First-principles data

1. tetragonal Mg-Zr-Zn compound MgZrZn (P4/nmm), +3.6% isotropic strain within the (001) plane: PET-MAD-S 1.6 (machine-learned potential) (remark: without LO-TO splitting) highest phonon wavenumber at q = 0 (without LO–TO splitting) 251 cm⁻¹
2. chalcopyrite CuAlSe2 (I-42d), +1% isotropic strain within the (100) plane: r²SCAN lowest zone-center optical phonon frequency (negative if imaginary) 65.00 cm⁻¹, average high-frequency dielectric constant 6.974, long-wavelength index of refraction (isotropic average) 2.641 [measured: unstrained CuAlSe2 (chalcopyrite, I-42d): electronic permittivity = 6.3 (from refractive index squared), refractive index = 2.6]